Calculated properties

formula  space group  functional  result
Li₅Ca₉B₇O₂₁F₂  P1, #1  r²SCAN  energy separation ΔE to the next valence band 0.11 eV
TbNi2P2  I4/mmm  r²SCAN  interband contribution to ε_2 at 3 eV 12; interband contribution to ε_2 at 5 eV 7.6
Cs2Bi2US6  C2/m  r2SCAN+rVV10  average volume per atom 32.1 Å3/atom
ZnCu₈Ca₃  R3m, #160  r²SCAN  volume-specific absorption cross-section σ_abs/V of a small sphere in H₂O (400–700 nm) 27 μm²/μm³; volume-specific absorption cross-section σ_abs/V of a small sphere in H₂O (700–1350 nm) 4.3 μm²/μm³